La3Mg2Au3In [Amm2]; r²SCAN; real part of the dielectric function at 633 nm -7.0; Im(ε) at 633 nm 21